First-principles data

When half-Heusler ZrNiSn is calculated with r²SCAN, the E_form is -0.75 eV atom⁻¹.
We ran r²SCAN on monoclinic Ca2LaRuO6 (P21) and found that its E_form is -2.72 eV atom⁻¹.
When cubic Lu2HgF6 (Fm-3m) is calculated with r²SCAN, the E_form is -3.75 eV atom⁻¹.
We ran r²SCAN on K3Mo2NF6 (I4/mmm) and found that its E_form is -2.25 eV atom⁻¹.
When Ba2LaSbO6 (Fm-3m) is calculated with HSE06, the E_form is -2.66 eV atom⁻¹.
We ran PBE on rhombohedral Ca2Mg2Pd6Pt3Al6 (R-3m) and found that its E_form is -0.85 eV atom⁻¹.
We ran r²SCAN on monoclinic NaSiBO4 (Pc) (no spin) and found that its E_form is -2.71 eV atom⁻¹.
When URuPN (P4/nmm) is calculated with r²SCAN, the E_form is -1.31 eV atom⁻¹.
When rhombohedral Na3SbS3 (R3m) is calculated with PBEsol, the E_form is -0.84 eV atom⁻¹.
We ran r²SCAN on PbGeO4 (I41/a) and found that its E_form is -1.33 eV atom⁻¹.
We ran r²SCAN on Gd2Ir5Be2Sn (P4/mbm) and found that its E_form is -0.73 eV atom⁻¹.
When tetragonal Cs2NbOBr5 (I4mm) is calculated with r²SCAN, the E_form is -1.81 eV atom⁻¹.
When orthorhombic NdYO3 (Cmc21) is calculated with r²SCAN, the E_form is -3.71 eV atom⁻¹.
When tetragonal Cd3MnTe4 (I-42m) is calculated with r2SCAN+rVV10, the E_form is -0.52 eV atom⁻¹.
We ran HSE06 on tetragonal CsMgP (P4/nmm) and found that its E_form is -0.70 eV atom⁻¹.
We ran r2SCAN+U+rVV10 on orthorhombic Sr2FeO4 (Cmce) and found that its E_form is -2.54 eV atom⁻¹.